Calculated properties

Calculations on ZrTe4 in P4/mcc, tetragonal (temperature: 600) with Boltzmann equation in the hybrid HSE06 yield an average phonon linewidth-to-frequency ratio at 600 K from the Boltzmann transport equation with HSE06 of 2.77 %.